At the r²SCAN+D4 level, Al2S2BrI (space group Pmm2, #25) shows a cell volume per atom of 25 A^3/atom.
According to GGA-PBEsol, SrYGa4 (space group I-4m2) has a cell volume per atom of 22 A^3/atom.
At the WC level, Ba2AgP (space group R3m, #160) shows a cell volume per atom of 37 A^3/atom.
According to GGA-PBEsol, Ag2Cu2TiTe4 (space group I-42m) has a cell volume per atom of 25 A^3/atom.